DFT results

r2SCAN predicts that the Lomer edge dislocation in cubic boron arsenide [#216] (Burgers vector 1/2⟨110⟩, line along ⟨110⟩, glide plane (001), core structure: 5/7 ring, dipole array with cores 16 Å apart) (remark: not checked against measurements; the crystal between the cell's cores is strongly sheared) has a minimum bond angle at the B core of 94 degrees, a widest bond angle at the boron core of 132 degrees, a minimum relative change in atomic Voronoi volume at the B core, relative to bulk of -13.5 % and a most positive relative deviation of an atom's Voronoi cell volume from its bulk value at the B core of 24.4 %.